First-principles data

DFT-PBEsol run on TiS (titanium(II) sulfide) in P4/nmm, on the lattice of ZrS finished: mean density of states in a window of roughly ±0.2 eV centred on EF = 1.007 states/eV per atom, average vF = 3.709 10⁵ m/s, unscreened plasma energy averaged over polarisation directions = 5.310 eV, Drude plasma frequency for light polarized in the basal plane = 6.392 eV, ħω_p,c = 1.693 eV, product of resistivity and electron mean free path, averaged over directions = 8.299 10⁻¹⁶ Ω m²